DFT results

When a hexagonal LaCo3Pt2(11-21) slab (P6/mmm) is calculated with DFT-r2SCAN, the surface energy is 1.47 J/m².

We ran DFT-r2SCAN on an α-Bi2Sn2O7(110) slab (Cc) (remark: may be polar) and found that its surface energy is 1.22 J/m².

When a rhombohedral TaNb4S4(10-11) slab (R3m) is calculated with DFT-r2SCAN, the surface energy is 1.22 J/m².

When a monoclinic TmCu3I3Cl3(112) slab (C2/m) is calculated with DFT-r2SCAN, the surface energy is 0.16 J/m².